Computed values

Task: estimate the PET-OMat-S (machine-learned potential) result for Be12Co (I4/mmm).
Answer: E_f -0.07 eV/atom

Q: What does r²SCAN give for CoNiAl2 (Pmc2_1) (remark: doubtful: it includes the strain energy of another functional's geometry)?
A: The E_f is -0.43 eV/atom.

Task: estimate the r²SCAN result for CoPtGeSi (Pmn2_1).
Answer: E_f -0.43 eV/atom

Task: estimate the DFT-LDA result for InNbO2 (R-3m) (remark: doubtful: it includes the strain energy of another functional's geometry).
Answer: E_f -1.92 eV/atom

Task: estimate the MACE-MPA-0+D3(BJ) (machine-learned potential) result for In2SiGeO7 (Cm).
Answer: E_f -2.16 eV/atom

Task: estimate the GGA-PBEsol result for ZrTaPtZn (P4mm).
Answer: E_f -0.34 eV/atom

Task: estimate the PET-OMat-S (machine-learned potential) result for Y3In2Ga3 (P-6m2).
Answer: E_f -0.32 eV/atom

Q: What does PET-OMAD-S (machine-learned potential) give for TiN (P6_3/mmc)?
A: The E_f is -1.88 eV/atom.
As measured, TiN (face-centred cubic, Fm-3m) has a formation enthalpy of -336.6 kJ/mol (298 K).

Q: What does r²SCAN give for Co3NiSi4 (R3) (remark: doubtful: it includes the strain energy of another functional's geometry)?
A: The E_f is -0.48 eV/atom.

Q: What does GGA-PBE give for AlCu (Pm-3m) (remark: doubtful: it includes the strain energy of another functional's geometry)?
A: The E_f is -0.15 eV/atom.
Measurements on AlCu (C2/m) find a formation enthalpy of -9.8 kcal/mol (298 K).

Task: estimate the GGA-PBE result for Pb2FeNbO6 (P4/mmm).
Answer: E_f -1.71 eV/atom

Q: What does r²SCAN give for ordered Sn0.25Ge0.75Se (Cmmm) (remark: doubtful: it includes the strain energy of another functional's geometry)?
A: The E_f is -0.20 eV/atom.

Q: What does PET-OMat-S+D3(BJ) (machine-learned potential) give for YSc2Ga3N6 (Cm)?
A: The E_f is -1.03 eV/atom.

Q: What does DFT-LDA give for ordered Ta0.5Nb0.5Se4 (P422)?
A: The E_f is -0.55 eV/atom.

Q: What does GGA-PBEsol give for CaPbSn2O6 (P4/mmm) (remark: doubtful: it includes the strain energy of another functional's geometry)?
A: The E_f is -1.80 eV/atom.

Q: What does MACE-MPA-0 (machine-learned potential) give for ordered Mg0.25Hg0.25Zn0.5S (P3m1)?
A: The E_f is -0.77 eV/atom.